Simulation summary

Task: estimate the r²SCAN+rVV10 result for orthorhombic CaMgSb2 in Pnma.
Answer: volume 27.6 Å³/atom

Q: What does DFT-r2SCAN give for orthorhombic Fr2BeH4 in Pnma?
A: The distance to the next valence band is 0.00 eV.